According to r²SCAN, the hafnium tin oxide HfSnO4 [Cmmm] has a dimensionless Fröhlich parameter α (electrons) of 1.47, a Fröhlich polaron binding energy for electrons of 113.3 meV, an electron large-polaron effective mass of 0.479 m0, a hole Fröhlich coupling constant α of 3.25, a Fröhlich polaron binding energy for holes of 257.0 meV and a m_pol* (large hole polaron) of 3.601 m0.
According to r2SCAN+rVV10, the copper magnesium indium selenide CuMg2InSe4 [I-42m] has a dimensionless Fröhlich parameter α (electrons) of 0.35, a Fröhlich polaron binding energy for electrons of 11.4 meV, an electron large-polaron effective mass of 0.161 m0, a hole Fröhlich coupling constant α of 1.04, a Fröhlich polaron binding energy for holes of 34.0 meV and a zero-frequency permittivity ε(0) used in polaron modelling of 8.8.
According to r2SCAN+rVV10, sulfur [P3_221] has a dimensionless Fröhlich parameter α (electrons) of 0.040, a Fröhlich polaron binding energy for electrons of 1.03 meV, an electron large-polaron effective mass of 0.630 m0, a hole Fröhlich coupling constant α of 0.060, a Fröhlich polaron binding energy for holes of 1.5 meV and a m_pol* (large hole polaron) of 1.475 m0.
According to r2SCAN+rVV10, cesium pentafluorotellurate(IV) [Pnma] has a dimensionless Fröhlich parameter α (electrons) of 6.15, a hole Fröhlich coupling constant α of 17.04, an average LO phonon energy of 30 meV and a zero-frequency permittivity ε(0) used in polaron modelling of 5.7.